Calculated properties

We ran PBEsol on the band of the bend of OH bonded to Si (the higher in wavenumber of 2 such; one mode per cell) at the reacting site before the step Zn-O-H* + Hf(NMe2)4 → Zn-O-Hf(NMe2)3* + HNMe2 (earlier: ZnMe2 binds at O-H and loses Me as CH4, then H2O replaces the grafted group's Me with OH, releasing CH4) on alpha-cristobalite SiO₂ (101) surface carrying 4.9 × 10¹⁴ single silanols/cm² (1.6 nm² per periodic cell) (remark: not checked against measurements; rough, from few k-points) and found that its infrared intensity (per cell, summed over both in-plane directions) is 55 km/mol.